Simulation summary

With SCAN+rVV10, we obtain for A15 Nb3Sn (Pm-3n) a density of states within about 0.4 eV of the Fermi level of 1.086 states/eV per atom.

With r2SCAN, we obtain for the ZnSrLiF<sub>6</sub> (11-20) surface (P312) (thickness t = 5.1 Å) a mean distance to the nearest neighbour of 1.920 Å, a distance between the film's outermost nuclei of 4.613 Å and a shortest distance between two atoms of 1.798 Å.

With rev-vdW-DF2, we obtain for Mg<sub>6</sub>SrGe<sub>2</sub> (P4/mmm) (remark: doubtful: the cell isn't fully relaxed) a density of states within about 0.4 eV of the Fermi level of 0.327 states/eV per atom.

Calculations on the Sn<sub>3</sub>Si<sub>6</sub>C (010) surface (Imm2) (thickness t = 3.9 Å) with optB88-vdW (remark: doubtful: it includes the strain energy of another functional's geometry) yield a surface energy of 0.87 J/m².